First-principles data

A surface Ga atom (bonded to 5 O; 1.7 Å below the adsorbate-free surface's top heavy atom) beside reacted AlCl3 (split into AlCl2 (on Ga and O) and Cl (on Ga)) on adsorbate-free β-Ga2O3(010) (adsorbed at a surface density of 0.73 × 10¹⁴ per cm²) was studied in r2SCAN+rVV10 (remark: the surface is metastable, as it has a lower form; other products may be lower), where its shortest Ga–O bond length equals 1.84 Å and its length of the longest gallium–oxygen bond equals 2.08 Å.